1. slab model of the tetragonal Hf0.5Zr0.5O2 (101) surface (P42/nmc, free-standing, 5 cation layers), indexed on a 3.6 × 3.6 × 5.2 Å cell, Hf and Zr in alternate planes, with 1 H2O taken up on each face per 45 Å² cell: PBEsol on r2SCAN+rVV10 geometries (remark: the same calculation in r2SCAN+rVV10 missed its lab check) surface energy per unit area (mean of both faces, relative to the crystal and free H2O at 0 K) 0.62 J/m^2, energy of adsorption on the initially bare film, per H2O (negative when energetically favoured) -1.670 eV
2. vacuum-separated HfO2 (010) slab containing 6 cation layers and constructed from the monoclinic structure (space group P21/c), with 4 H2O taken up on each face per 26 Å² cell: r2SCAN on r2SCAN+rVV10 geometries (remark: the same calculation in r2SCAN+rVV10 missed its lab check) surface energy per unit area (mean of both faces, relative to the crystal and free H2O at 0 K) -1.01 J/m^2, energy of adsorption on the initially bare film, per H2O (negative when energetically favoured) -1.060 eV
3. slab model of the tetragonal ZrO2 (110) surface (P42/nmc, free-standing, 6 cation layers), indexed on a 3.6 × 3.6 × 5.2 Å cell, with 2 H2O taken up on each face per 26 Å² cell: r2SCAN+rVV10 (remark: this method missed its lab check) surface energy per unit area (mean of both faces, relative to the crystal and free H2O at 0 K) -0.23 J/m^2, energy of adsorption on the initially bare film, per H2O (negative when energetically favoured) -1.951 eV